* B2PSb (I-42d): PBEsol bulk elastic modulus 135 GPa
* Be5CdS5Se (P3m1): PET-OMAD-S (machine-learned potential) bulk elastic modulus 81 GPa
* ZnRh2Hf (P4/mmm): PET-MAD-S 1.6 (machine-learned potential) bulk elastic modulus 191 GPa
* CuRh4 (I4/m): PBEsol bulk elastic modulus 267 GPa
* Li3Au3HF5 (Cm): PBEsol bulk elastic modulus 68 GPa
* SnSc2 (P6_3/mmc): PBEsol bulk elastic modulus 78 GPa
* ordered SrSe0.25Te0.25S0.5 (Cmmm): LDA+SOC bulk elastic modulus 50 GPa
* PtPdCd2Ca (Cmcm): PET-MAD-S 1.6 (machine-learned potential) bulk elastic modulus 84 GPa
* Zr2Pd4ZnAl (P-3m1): PBEsol bulk elastic modulus 160 GPa
* ZnCaSi2N4 (I-4): PBEsol bulk elastic modulus 162 GPa
* Sr2MnZnO2Se2 (Cm): PBEsol bulk elastic modulus 61 GPa
* Ga3Al2P2Sb3 (R3m): MACE-MPA-0 (machine-learned potential) bulk elastic modulus 62 GPa
* Ni4Au (C2/m): EAM (force field) bulk elastic modulus 139 GPa
* TaV2WC4 (R3m): PBEsol bulk elastic modulus 333 GPa
* AlTlCu2OSe3 (P1): SevenNet-0 (machine-learned potential) bulk elastic modulus 54 GPa
* Ru3Si2 (P-3m1): PBEsol bulk elastic modulus 235 GPa